* Al2MgSe2Te2 (C2, No. 5): r2SCAN+rVV10 shifted to the HSE06 gap direct optical absorption onset E_onset at 1 μm⁻¹ 3.19 eV, calculated absorption onset relative to the band gap 0.40 eV, direct optical absorption onset E_onset at 10 μm⁻¹ 3.78 eV, direct contribution to the absorption coefficient at 589 nm 0.00 per μm, ideal PCE at 0.5 μm absorber thickness (direct transitions only) 2.8 %